Crystal, Space group, System, Theory, Remark, Result
BaSnHf2O6, Amm2, -, DFT (PBE), -, longest Ba bond length in the first coordination shell 3.074 Å
Ba3Ti2SnO9, Cmmm, at 2.5 GPa, r2SCAN meta-GGA, -, longest Ba bond length in the first coordination shell 2.889 Å; volumetric strain -1.399 %
Ba2LaNbO6, C2/m, -3.6% biaxial strain in the (001) plane, DFT (PBEsol), -, longest Ba bond length in the first coordination shell 2.728 Å; relative change in the (001) interplanar spacing 3.872 %
BaSrTi2O6, Pm, at 2 GPa, DFT (PBE), -, longest Ba bond length in the first coordination shell 2.977 Å; volumetric strain -1.780 %
BaTiO2S, Pmm2, -1.6% biaxial strain in the (010) plane, DFT (PBEsol), -, longest Ba bond length in the first coordination shell 3.105 Å; relative change in the (010) interplanar spacing 0.506 %
orthorhombic Ba2SiO4, Pnma, at 4 GPa, DFT (PBEsol), -, longest Ba bond length in the first coordination shell 2.812 Å; volumetric strain -4.455 %
BaTiO3, Amm2, -0.8% biaxial strain in the (001) plane, DFT (PBEsol), -, longest Ba bond length in the first coordination shell 2.935 Å; relative change in the (001) interplanar spacing 0.448 %
Ba3ZrTi2O9, Amm2, +3% biaxial strain in the (100) plane, DFT (PBE), -, longest Ba bond length in the first coordination shell 3.370 Å; relative change in the (100) interplanar spacing -1.972 %
BaSr2Ru3O9, P4/mmm, -3% uniaxial strain along [100], DFT (PBE), doubtful, longest Ba bond length in the first coordination shell 2.907 Å
BaPbSn2O6, Pmm2, +1% biaxial strain in the (100) plane, DFT (PBE), -, longest Ba bond length in the first coordination shell 3.122 Å; relative change in the (100) interplanar spacing -0.616 %
BaSr2Ti3O9, Cmmm, +2% biaxial strain in the (001) plane, DFT (PBEsol), -, longest Ba bond length in the first coordination shell 2.878 Å; relative change in the (001) interplanar spacing -1.177 %
BaPbZr2O6, Pmm2, -, r2SCAN meta-GGA, -, longest Ba bond length in the first coordination shell 3.145 Å
ordered Ba0.25Ca0.75O, C2/m, -1.5% biaxial strain in the (010) plane, DFT (PBEsol), -, longest Ba bond length in the first coordination shell 2.632 Å; relative change in the (010) interplanar spacing 1.010 %
Ba2TiSnO6, Amm2, -2% uniaxial strain along [001], r2SCAN meta-GGA, -, longest Ba bond length in the first coordination shell 2.921 Å; average transverse strain 0.379 %
BaSrTiPbO6, Pmm2, -, r2SCAN meta-GGA, -, longest Ba bond length in the first coordination shell 3.082 Å
Ba2LaCu2TlO7, Pmm2, -, r2SCAN meta-GGA, -, longest Ba bond length in the first coordination shell 2.932 Å
BaSrCoNiO5, Pmmm, at 6 GPa, DFT (PBE), -, longest Ba bond length in the first coordination shell 2.756 Å; volumetric strain -4.543 %
BaB2S4, Cc, -1.2% biaxial strain in the (100) plane, DFT (PBEsol), -, longest Ba bond length in the first coordination shell 3.372 Å; relative change in the (100) interplanar spacing 1.293 %
BaPbTi2O6, Pmm2, +3% biaxial strain in the (001) plane, DFT (PBEsol), -, longest Ba bond length in the first coordination shell 2.915 Å; relative change in the (001) interplanar spacing -3.712 %
Ba2TiPbO6, Amm2, -1.5% biaxial strain in the (001) plane, r2SCAN meta-GGA, -, longest Ba bond length in the first coordination shell 3.007 Å; relative change in the (001) interplanar spacing 1.118 %
BaSi, Cmcm, -, DFT (PBE), -, longest Ba bond length in the first coordination shell 4.233 Å
BaS2, C2/c, +3% biaxial strain in the (001) plane, DFT (PBEsol), -, longest Ba bond length in the first coordination shell 3.232 Å; relative change in the (001) interplanar spacing -3.120 %
Ba2AgSi3, Fddd, +1.2% uniaxial strain along [001], DFT (PBE), -, longest Ba bond length in the first coordination shell 3.638 Å; average transverse strain -0.190 %
Ba2ScTaO6, Pmm2, +1.5% uniaxial strain along [100], r2SCAN meta-GGA, -, longest Ba bond length in the first coordination shell 3.064 Å; average transverse strain -0.383 %